{"compound": "N3O2SSc6", "space_group": "C2/m", "method": "LDA", "remark": "doubtful: it includes the strain energy of another functional's geometry", "energy of mixing from Sc2NO and Sc2NS in the R-3m structure [meV/atom]": 82.85}